DFT results

Within r2SCAN meta-GGA, Rh7Ga (space group Fm-3m, no. 225) is found to have a D_calc of 11.95 g/cm³, an energy relative to competing phases of 2 meV atom⁻¹, a cohesive energy of the solid of 5.30 eV atom⁻¹ and a DOS at the Fermi level of 0.91 per eV per atom.
Zr3TiN4 (space group R-3m) was studied in DFT (PBEsol), where its D_calc equals 7.01 g/cm³ and its DOS at the Fermi level equals 0.34 per eV per atom.